[r2SCAN+rVV10] BaHgGeS4 (Ama2, #40): VB1–VB2 splitting = 0.00 eV
[r2SCAN] CrTi3(PO4)6 (R3, #146): VB1–VB2 splitting = 0.00 eV
[r2SCAN] Ti2O(PO4)2·2H2O (P-1, #2): VB1–VB2 splitting = 0.09 eV
[r2SCAN+rVV10] barium zinc hafnium telluride (Ba2ZnHfTe5) (Cmc2_1, #36): VB1–VB2 splitting = 0.01 eV
[r2SCAN] lithium aluminum antimonide (Li3AlSb2) (Ibam, #72): VB1–VB2 splitting = 0.16 eV
[r2SCAN] Na3MgHP2O8 (P-1, #2): VB1–VB2 splitting = 0.01 eV
[r2SCAN+rVV10] C46H26Cl6 (P-1): VB1–VB2 splitting = 0.97 eV
[r2SCAN] CuPO4 (P21/c): VB1–VB2 splitting = 0.07 eV
[r2SCAN] KCrUO6(NO3) (P2_1/c, #14): VB1–VB2 splitting = 0.00 eV
[r2SCAN+rVV10] C8H8O5 (P-1, #2): VB1–VB2 splitting = 0.01 eV
[r2SCAN] Rb2MgH2F2 (I4/mmm, #139): VB1–VB2 splitting = 2.26 eV
[r2SCAN+rVV10] TlIBr (I4/mmm, #139): VB1–VB2 splitting = 0.00 eV